According to rev-vdW-DF2, c-CCCH₂CH₂CCH(O)CH₂CH₂/Ir(100) (remark: this method missed its lab check) has a formation energy (against H2O(g), CH4(g) and H2(g)) of 6.08 eV.
According to HSE06-D3(BJ), the band of the scissor of NH2 bonded to Si (one mode per cell) at the reacting site after the step N-H* + SiMe3(NMe2) → N-SiMe3* + HNMe2 on (101̄0) face of beta-Si₃N₄ carrying 4.5 NH₂ sites and 4.5 NH sites per nm² (1.3 nm² cell) (remark: such values missed their lab check in r2SCAN+rVV10; the product may have lower forms) has a harmonic wavenumber of 1606 cm-1.
According to hybrid DFT (HSE06), a nearest-neighbor Zr_Al–Y_Al pair in AlN (charge 0, spin 1/2, about Cs symmetry, nucleus: N with 3 Al at 1.88 to 1.90 Å, 1 Zr at 2.15 Å and 1 Y at 2.93 Å, 2.15 Å from the atom with the most spin) has a principal ¹⁴N hyperfine value (smallest in size) of 3.14 MHz, a principal ¹⁴N hyperfine value (middle in size) of -3.51 MHz, a principal ¹⁴N hyperfine value (largest in size) of -3.91 MHz and a core-polarization part of the isotropic ¹⁴N hyperfine coupling of -1.15 MHz.
At the DFT (r2SCAN) level, dissolved Au in Ni₃Si (Pm3̄m) (rich limits set by the pure elements or spontaneous vacancies, ignoring other compounds) (remark: this method missed its lab check; this route is in doubt) shows an equilibrium activation energy of diffusion by Ni vacancies, from its most stable site (Ni-rich) of 2.64 eV and an equilibrium activation energy of diffusion by Ni vacancies, from its most stable site (Si-rich) of 1.92 eV.
At the DFT-PBEsol level, interstitial O next to a vacancy of Lu in Al3Lu (Pm-3m) (remark: not checked against measurements) shows a formation energy relative to that of O's most stable site (extreme Al-rich limit, where a native defect costs no energy) of 0.00 eV, a formation energy relative to that of O's most stable site (extreme Lu-rich limit, where a native defect costs no energy) of 2.68 eV and a formation energy relative to that of O's most stable site (chemical potentials midway between their two extremes) of 1.29 eV.
According to r2SCAN ΔSCF on r2SCAN+rVV10 geometries, a C atom (bonded to 3 H and C; one of 4 alike) of intact adsorbed Hf(NEtMe)4 on bare (100) face of MgO (coverage 0.71 per nm²) (remark: not checked against measurements) has a core-level C 1s binding-energy shift (relative to C bonded to 3 H and C in gaseous Hf(NEtMe)4) of -0.83 eV, an initial-state part of the C 1s shift (relative to C bonded to 3 H and C in gaseous Hf(NEtMe)4) of 0.09 eV and a final-state (screening) part of the C 1s shift (relative to C bonded to 3 H and C in gaseous Hf(NEtMe)4) of -0.92 eV.
According to ωB97X-D3(BJ), the pre-reaction complex of the gas-phase protolysis SnCl₂ + H₂O₂ → Sn(OOH)Cl + HCl (singlet) has a Sn-Cl distance (bond that the reaction breaks) of 2.41 Å, a Sn-Cl Mayer bond order (bond that the reaction breaks) of 0.85, a H-O distance (bond that the reaction breaks) of 0.99 Å, a H-O Mayer bond order (bond that the reaction breaks) of 0.93, a Sn-O distance (bond that the reaction forms) of 2.41 Å and a Sn-O Mayer bond order (bond that the reaction forms) of 0.30.
According to RPBE//rev-vdW-DF2, the dissociation of adsorbed SiH₃N(CH₃)₂ into adsorbed N(CH₃)₂ and SiH₃ on Si-terminated TaSi₂(101̄2) with 17.7 preadsorbed Ta atoms per nm² (1.53 nm² cell) (remark: the layer has a lower arrangement that the search missed; further bonds break past the saddle) has an energy of the transition state relative to the gas-phase reactant of -2.45 eV.
According to RPBE, O on S's site next to a vacancy of Mo in 2H-MoS2 (P63/mmc) (2H polytype, at the measured lattice, charge -2, C1 symmetry, local vibrational mode: the only one found about its light atoms) (remark: the structure may be metastable in r2SCAN) has a harmonic wavenumber of 588 cm-1.
At the r2SCAN molecular dynamics level, one impact of a neutral 25 eV Ar atom on initially bare TiN(100), after adding 8.4 O per nm² (incident along the normal, aimed at a point 0.1 Å from the highest Ti atom, on a line that passes 0.10 Å from Ti at the top and 1.90 Å from O 0.2 Å above the top, slab at 0 K) (remark: not checked against measurements; one trajectory, not a mean) shows a kinetic energy of the reflected Ar of 2.61 eV, a share of its energy that the reflected Ar keeps of 10.5 %, an exit angle of the reflected Ar (from the normal) of 17 degrees and a scattering angle of the reflected Ar (from its incident direction) of 163 degrees.
At the DFT (r2SCAN) level, substitutional vanadium on the Ti site in TiSi₂ (Fddd) (remark: not checked against measurements) shows a solution energy (against bulk V and bulk Ti) of 0.29 eV.
At the r2SCAN+rVV10 level, a shorted capacitor of wurtzite Al0.86B0.14N (0001) between Pt(111) electrodes (8 cation planes thick, ordered alloy with zigzag chains of the rarer cation, fcc Pt strained to fit the film, abrupt single-domain model, planes counted from the interface that the polarization points away from) (remark: not checked against measurements; an electrode reconstructed) shows a mean cation Bader charge in cation plane 1 of 2.37 e, a mean cation Bader charge in cation plane 2 of 2.36 e, a mean cation Bader charge in cation plane 3 of 2.36 e, a mean cation Bader charge in cation plane 4 of 2.36 e, a mean cation Bader charge in cation plane 5 of 2.36 e and a mean cation Bader charge in cation plane 6 of 2.36 e.